First-principles data

At the HSE06 hybrid DFT level, substitutional Sb on the Zr site in HfZrO₄ (P-1) (ordered phase of the alloy) (remark: the host's gap may be too narrow; this method missed its lab check) shows a (-1/+1) thermodynamic transition level above the valence band edge of 3.20 eV and a (-1/+1) thermodynamic transition level below the conduction band edge of 2.25 eV.

According to ωB97M-V//ωB97X-D3(BJ), gaseous TiF(OH)3 (name: fluorotrihydroxotitanium) has an energy of the relaxed cation relative to the cation at the neutral geometry of -1.18 eV.

According to r2SCAN meta-GGA, an O atom (bonded to 2 In and 2 Zn; 3.09 Å from the defect) at interstitial H (charge -1; as H on metal; nearest metals Zn at 1.6 Å, In at 2.0 Å, In at 2.4 Å, Zn at 2.8 Å and Ga at 3.7 Å) in amorphous In-Ga-Zn oxide (In:Ga:Zn = 2:1:1) (remark: such values missed their lab check; a learned potential made the glass; usually not the lowest form at this charge; includes a lasting rearrangement of the glass) has a NQCC C_Q for ¹⁷O of -2.40 MHz and a η_Q of 0.53.

According to r2SCAN meta-GGA, an O atom (bonded to 1 In and 2 Ga at 1.85 to 2.09 Å) in a-InGaO (In:Ga = 1:1) (non-defective cell, melt-quench realization 1) (remark: such values missed their lab check; a learned potential made the glass; the sign means little, as η is near 1) has a NQCC C_Q for ¹⁷O of 2.69 MHz and a η_Q of 0.94.